Within DFT (PBEsol), orthorhombic AgAl<sub>4</sub>Ca<sub>2</sub>Ga<sub>3</sub> in C222 (remark: doubtful: it relaxed to a cell whose proportions differ from the given one's by over 8%) is found to have a density of states within about 0.4 eV of the Fermi level of 0.283 states/eV per atom. tetragonal Co<sub>3</sub>Ga<sub>4</sub>Mn in P4/mmm was studied in DFT (PBEsol), where its density of states within about 0.4 eV of the Fermi level equals 0.535 states/eV per atom, its spin polarisation near the Fermi level equals -4.72 % and its largest spin moment on one atom equals 2.368 μB. Within HSE06 hybrid DFT, the tetragonal Rh<sub>5</sub>SiZn<sub>4</sub>(1 1 0) surface in P4/mmm (4.2-Å-thick slab) is found to have a work function of 4.8 eV. The (001) surface of TaNb2Ge6 in C222 (13.5 Å film) was studied in MACE-MPA-0 (machine-learned potential), where its surface energy equals 1.4 J/m2. Within DFT (PBEsol), Te substituting for Cl (site 4 of 4) in rhombohedral Cl<sub>4</sub>CuLi<sub>3</sub> in R3m (on 1 of 16 sublattice sites) is found to have a substitution energy of 3.4 eV. the tetragonal NbRu<sub>3</sub>Ta<sub>2</sub>(1 1 0) surface in P4/mmm (4.3-Å-thick slab) was studied in DFT (PBEsol), where its work function equals 4.5 eV. monoclinic Br<sub>4</sub>CrLi in P2/m was studied in HSE06 hybrid DFT, where its hole mass (harmonic mean over directions) equals 1.271 m_e and its largest spin moment on one atom equals 3.039 μB. the trigonal AgAl<sub>3</sub>Ni<sub>2</sub>(11-20) surface in P3m1 (5.6-Å-thick slab) was studied in GAM, where its work function equals 4.2 eV.